Simulation summary

Compound & Space group & Theory & CB effective mass m$_{n}$* within the layers [m0] & DOS effective mass m$_{d}$* of the conduction band [m0] & Effective conduction band density of states (300 K) [cm⁻³] & Energy offset of the next same-spin conduction band [eV] & m$_{h}$ [m0] & in-plane effective mass of holes [m0] \\
\hline
orthorhombic CoNaBr$_{3}$ & #40 & r²SCAN+U+rVV10 & 11 & 13 & 1.2e+21 & 0.00 & 2.7 & 1.8 \\